Calculated properties

ωB97M-V//r²SCAN+rVV10 predicts that MoO2Cl2 on bare germanium(111), (2×2) with adatoms and rest atoms (non-dissociative adsorption, θ = 0.60 nm⁻²) (remark: the same calculation in r2SCAN+rVV10 missed its lab check; partly dissociated, with a bond stretched by over 18%; a bond of the surface opens) has an adsorption energy (negative if bound) of -2.35 eV.
DFT (r2SCAN) predicts that an In atom (bonded to 5 O; 3.98 Å from the defect) at interstitial H (charge -1; as H on metal; nearest metals In at 1.8 Å, In at 2.2 Å, Ga at 3.0 Å, Zn at 3.6 Å and In at 3.7 Å) in amorphous mixed oxide of indium, gallium and zinc in the atomic proportions 3:2:1 (remark: such values missed their lab check, which had only other elements; a learned potential made the glass; usually not the lowest form at this charge; includes a lasting rearrangement of the glass) has a quadrupole coupling C_Q of ¹¹⁵In of 162 MHz and a field-gradient asymmetry η of 0.55.
DFT (r2SCAN) predicts that the recoil ejection of F from the surface of monoclinic HfO2(-111) after fluorination to a coverage of 18.3 F/nm² (PKA: outermost F, F-Hf bonds to the surface: 1, polar angle 25° from the outward normal, random unblocked azimuth, 1.31 nm² cell, 0 K) (remark: not checked against measurements) has a frozen-atom removal energy (to take neutral F far away with every atom frozen) of 7.15 eV.
ωB97M-V/C-PCM//B3LYP-D4 gives the aqueous cleavage of the Al-Sb bond of Al(OH)2(H2O)-SbH2 (a cluster model of AlSb) by acid hydrolysis with H3O⁺ (3 further explicit waters, etchant at 1 mol/L, hydrolysis) (remark: this method missed its lab check; the change with temperature is unreliable; the metal has fewer neighbors than in many solids, so may react far more easily than its film; the metal may hold too few waters; ωB97M-V's barriers on metals are below measured ones) a log10 of the Eyring rate per bond in s⁻¹ (80 °C, 1 mol/L of etchant) of 8.5 and a log10 of the Eyring rate per bond in s⁻¹ (160 °C, 1 mol/L of etchant) of 7.6.
HISS predicts that interstitial H near the interface of Al2O3 on Al0.25Ga0.75N(0001) (2.1 Å into the amorphous Al2O3 from interface 2, the N face, (000-1), of Al0.25Ga0.75N against Al2O3, bonded to 1 O at charge +1, bonded to 2 Al at charge -1) (remark: one site in one model; its depth differs with its charge; the same calculation in HSE06 missed its lab check) has an effective correlation energy U (charge 0) of -3.10 eV.
RPBE//r²SCAN+rVV10 predicts that the reaction OH(surface) + HCl(g) → Cl(surface) + H2O(g) on GaN(10-10), with one OH on each top Ga and one H on each top N, after replacing 4.1 OH per nm² by Cl (0.99 nm² cell) (remark: not checked against measurements) has a mean reaction energy (from zero up to this coverage) of -0.39 eV and a mean reaction energy (from 2.0 per nm² up to this coverage) of -0.35 eV.
r²SCAN ΔSCF predicts that a Ga atom (with a share of the trapped electrons; neighbours O at 1.82, 1.90 and 2.01 Å; nearest metal Ga at 2.48 Å; 1.53 Å from the defect) at an O vacancy with one H 2.6 Å away (charge -1; as H on metal; the missing O was bonded to 4 Ga; the metals nearest to the vacant site are Ga at 1.5 Å, Ga at 1.8 Å, Ga at 2.3 Å, Ga at 2.3 Å and Ga at 3.3 Å) in amorphous Ga2O3 (remark: not checked against measurements; a learned potential made the glass; metals trap two of the electrons; without the cell's charged background, about 0.2 eV higher per unit of positive charge) has a core-level Ga 2p binding-energy shift (relative to its element's mean in the defect-free film) of -0.90 eV.
RPBE gives diffusion of W along the (10-13)[1-210] symmetric tilt GB in hcp Ru (remark: the same calculation in r2SCAN missed its lab check) an activation energy including any defect formation (along [1-210]) of 3.09 eV, an activation energy including any defect formation (along [30-3-2]) of 4.68 eV, an activation energy in the easiest direction minus the bulk's of -1.81 eV and an activation energy in the easiest direction minus the bulk's, plus the segregation energy of -2.06 eV.
harmonic transition-state theory on optB88-vdW//rev-vdW-DF2 gives the reaction Rh(MeCp)(chd)* + H* → Rh(chd)* + MeCpH* on Rh(211) precovered with 11.2 H per nm² (1.78 nm² cell, MeCpH: 1-methylcyclopentadiene, chd: 1,3-cyclohexadiene) (remark: the same calculation in rev-vdW-DF2 missed its lab check on clean surfaces' barriers; an adsorbate's ring lies on the surface, and has nearly left its metal; the barrier may be too low, as DFT didn't follow the whole path; only an estimate, as no saddle converged; may be too fast, as any rise to the separated fragments isn't counted) a log10 of the forward rate constant in s⁻¹ (200 °C, per site at unit coverages) of 2.1, a log10 of the forward rate constant in s⁻¹ (300 °C, per site at unit coverages) of 4.1 and a log10 of the forward rate constant in s⁻¹ (400 °C, per site at unit coverages) of 5.6.
r²SCAN+rVV10 gives a short-circuited Mo(110)/Hf0.5Zr0.5O2(001)/Mo(110) capacitor with a polar Pca2_1 film (8 cation planes thick, ordered alloy, bcc Mo strained to fit the film, abrupt single-domain model, polarization counted from cubic fluorite, with Ta in place of the metal of the electrode's first plane at its top interface, polarized toward the top interface, planes counted from the interface that the polarization points away from) (remark: not checked against measurements) a mean cation Bader charge in cation plane 7 of 2.66 e and a mean cation Bader charge in cation plane 8 of 2.17 e.
RPBE//r²SCAN+rVV10 predicts that the etch step (*O)SnF3 + H2O(g) → *OH + SnF3(OH)(g) (H2O breaking the last Sn-O back bond; once the site has reacted with 2 HF; Sn in place of the reacting Si atom; the site also has a dative bond to *OH) on α-cristobalite SiO2(101) with 4.9 single silanols per nm² (1.63 nm² cell) (remark: not checked against measurements) has an adsorption energy before reaction (negative if bound) of -0.62 eV and a reaction energy (from the separated reactants to the separated products, at the best site found) of 0.02 eV.
HSE06 ΔSCF gives a Si atom (bonded to 4 Si at 2.37 to 2.61 Å; 2.1 Å from the defect's centre; 6.6 Å into the Si0.75Ge0.25 from the interface) at a Ge vacancy (charge -2; 7.7 Å into the Si0.75Ge0.25 from the interface) in a stack of Si0.75Ge0.25(001)/SiO2 heterostructure with the Si0.75Ge0.25 epitaxially strained to Si (remark: atoms' shifts narrowly missed their lab check; one small model of the interface; the alloy is an ordered stand-in; the frozen core made Si's shifts 12% too large in test molecules) a core-level Si 2p binding-energy shift (relative to the mean line inside the Si0.75Ge0.25 without the defect) of -0.94 eV.
DFT (r2SCAN) gives a Ga atom (neighbours O at 1.86, 1.91, 2.02 and 2.07 Å; nearest metal Ga at 2.82 Å; 1.81 Å from the defect) with the most spin in its sphere at an O vacancy with one H 3.3 Å away (charge 0; as H on metal; the missing O was bonded to 3 Ga; the metals nearest to the vacant site are Ga at 1.4 Å, Ga at 1.8 Å, Ga at 2.2 Å, Ga at 3.2 Å and Ga at 3.6 Å) in amorphous In-Ga oxide (In:Ga = 1:5) (remark: not checked against measurements; a learned potential made the glass; this method's Ga and In couplings were 30 to 70% too small in two measured radicals; the isotropic part lacks core polarization; this form is never the stable one in HSE06) an isotropic ⁶⁹Ga hyperfine coupling of 1765 MHz, a principal ⁶⁹Ga hyperfine value (smallest in size) of 1703 MHz, a principal ⁶⁹Ga hyperfine value (middle in size) of 1704 MHz and a principal ⁶⁹Ga hyperfine value (largest in size) of 1888 MHz.
r²SCAN+rVV10 gives the reaction TiCl4 → TiCl3* + Cl* (dissociative adsorption) on monolayer MoS2, with one top S in 16 missing (A = 1.40 nm² per surface cell) (remark: this method missed its lab check on barriers; a spin crossing wasn't calculated; its electronic state is in doubt; the saddle may be that of another motion) a reverse barrier of 0.16 eV.
DFT (r2SCAN) gives the Σ57 (871)[-111] symmetric tilt grain boundary in bcc Mo (remark: not checked against measurements) a work of separation to the crystal's plain, relaxed faces of 4.71 J/m² and a work of cleaving the perfect crystal on the boundary's planes of 6.28 J/m².
RPBE on rescaled r²SCAN geometries predicts that interstitial Ar in PtAl2 (Fm-3m) (Ar takes a site of Pt and pushes that atom out, under 1 bar of Ar, if no compound forms) (remark: not checked against measurements; the lowest interstitial has a host atom off its site, which may take a high barrier to reach; in the undisturbed crystal it would dissolve less, bind to vacancies much more strongly and perhaps move faster) has a log10 of the solubility in Ar atoms per host atom (100 °C) of -72.1, a log10 of the solubility in Ar atoms per host atom (400 °C) of -42.5 and a log10 of the solubility in Ar atoms per host atom (800 °C) of -28.8.
HSE06 (partly with r²SCAN force constants) + T-matrix predicts that the Mo(B) defect in cubic BAs (F-43m) (charge state q = 0, spin S = 1/2) (remark: not checked against measurements; leaves out scattering by the defect's spin or reorientation; rough, as its electronic state depends on the k-points) has a lowest resonant phonon-scattering frequency (sharp or broad, from the scattering phase shifts) of 2.8 THz.
ωB97X-D3(BJ) predicts that the product complex of the gas-phase protolysis Rh(CH2CHCH2)(CO)2 + HBr → RhBr(CO)2 + CH3CHCH2 (singlet) has a Rh-C distance (bond that the reaction breaks) of 2.28 Å, a Rh-C Mayer bond order (bond that the reaction breaks) of 0.84, a H-Br distance (bond that the reaction breaks) of 4.67 Å, a H-Br Mayer bond order (bond that the reaction breaks) of 0.00, a Rh-Br distance (bond that the reaction forms) of 2.45 Å and a Rh-Br Mayer bond order (bond that the reaction forms) of 0.73.
G0W0@ωB97X-D3(BJ)//ωB97X-D3(BJ) predicts that gaseous Mo(CO)4(NMe3) (name: tetracarbonyl(trimethylamine)molybdenum) (remark: not checked against measurements) has a binding energy of occupied level 7 (counted from the highest, with levels of like energy grouped) of 14.2 eV, a binding energy of occupied level 8 (counted from the highest, with levels of like energy grouped) of 14.5 eV, a binding energy of occupied level 9 (counted from the highest, with levels of like energy grouped) of 14.5 eV, a binding energy of occupied level 10 (counted from the highest, with levels of like energy grouped) of 15.1 eV, a binding energy of occupied level 11 (counted from the highest, with levels of like energy grouped) of 15.2 eV and a binding energy of occupied level 12 (counted from the highest, with levels of like energy grouped) of 15.3 eV.
LAK on r²SCAN geometries gives an In atom (bonded to 5 O; 3.59 Å from the defect) at interstitial H (charge -1; as a hydroxyl; nearest metals Zn at 2.4 Å, In at 2.5 Å, Zn at 2.6 Å, In at 2.8 Å and In at 3.1 Å) in amorphous indium zinc oxide with an atomic In:Zn ratio of 2:1 (remark: such values missed their lab check, which had only other elements; a learned potential made the glass; metals trap two of the electrons, and in HSE06 such forms are almost never as stable as charge +1; includes a lasting rearrangement of the glass) a quadrupole coupling C_Q of ¹¹⁵In of -91 MHz.
PBE0-D3(BJ)/SMD//B3LYP-D4 with no outer waters predicts that the aqueous conversion of [Y(C6H4O2)(OH)(H2O)5] (dodecahedral, singlet, ligand bound by 2 phenolic O) to [Y(C6H4O2)(OH)(H2O)4] (pentagonal bipyramidal, singlet, ligand bound by 2 phenolic O) (balanced by liquid water; ligand, in any protonation state: catecholate) (remark: not checked against measurements) has a standard Gibbs energy change at 25 °C of -17.7 kJ/mol.
r²SCAN on r²SCAN+rVV10 geometries gives a C atom (bonded to H and 2 C, and to Pt of the surface) of intact adsorbed acetylacetone (enol) on clean (111) surface of platinum (adsorbate coverage of 0.94 per nm²) a Bader charge of C (ground state) of 0.01 e, a Bader charge of C (with the core hole, counting its charge) of -1.11 e and an adsorbate's gain of Bader electrons with the core hole (which overstates the charge transfer) of 0.81.
HISS gives As on O's site in monoclinic ZrO2 (P21/c) (on the O site with 4 Zr neighbours at a mean 2.21 Å, net spin 0 μB at charge +3 and 1 μB at charge +2, in a metastable form at charge +2) (remark: it has rearranged away from the named sites; one charge is never the lowest (negative U); the host also self-traps holes; such values missed their lab check) an emission width at 0 K (hole capture at charge +2) of 0.55 eV.
hybrid DFT (HSE06) predicts that the Sr(Al) defect in AlN (charge +2, spin 3/2, about Cs symmetry, nucleus: Al with 4 N at 1.85 to 1.94 Å, 1.94 Å from the atom with the most spin, mean of 2 alike) (remark: the ground state is unsure; the isotropic part lacks core polarization) has a principal ²⁷Al hyperfine value (smallest in size) of -6.28 MHz, a principal ²⁷Al hyperfine value (middle in size) of -7.05 MHz and a principal ²⁷Al hyperfine value (largest in size) of -7.22 MHz.